[r2SCAN meta-GGA] trigonal InBaGeH in P3m1, trigonal: energy of formation = -0.6 eV per atom
[rev-vdW-DF2] LiAl(CN2)2 in C2/m: energy of formation = -0.6 eV per atom
[r2SCAN meta-GGA] orthorhombic ZrLiCsSe3 in Cmcm, orthorhombic: energy of formation = -1.6 eV per atom
[DFT (PBEsol)] hexagonal Zn2Sr2Br in P6_3/mmc, hexagonal: energy of formation = -0.8 eV per atom
[r2SCAN+rVV10] RhI2Cl in C2/m: energy of formation = -0.5 eV per atom
[r2SCAN+rVV10] tetragonal Cd4CsAs2I3 in P-4m2, tetragonal: energy of formation = -0.6 eV per atom
[HSE06+D3] monoclinic PSeCl in P2_1/c, monoclinic: energy of formation = -0.3 eV per atom
[r2SCAN meta-GGA] Cd2SbI in I-42d: energy of formation = -0.3 eV per atom
[r2SCAN+rVV10] rhombohedral HgGe in R-3m, rhombohedral: energy of formation = 0.2 eV per atom
[r2SCAN meta-GGA] cubic AlPtMgLi in F-43m, cubic: energy of formation = -0.8 eV per atom
[r2SCAN+rVV10] orthorhombic PdCl3 in Immm, orthorhombic: energy of formation = -0.6 eV per atom
[r2SCAN meta-GGA] hexagonal InAuLu in P-6m2, hexagonal: energy of formation = -0.7 eV per atom